First-principles data

* 4H-silicon carbide, pair made of a carbon vacancy and vanadium replacing silicon, 4H polytype, charge 0, spin 1/2, on the hexagonal site of C and the hexagonal site of Si, about Cs symmetry, nucleus: Si with 4 C at 1.87 to 1.89 Å, 5.17 Å from the atom with the most spin, mean of 2 alike: PBEsol on HSE06 geometries (remark: the isotropic part lacks core polarization) Fermi-contact hyperfine coupling a for silicon-29 6.54 MHz, anisotropic part b of the silicon-29 hyperfine interaction (where A∥ = a + 2b) 0.42 MHz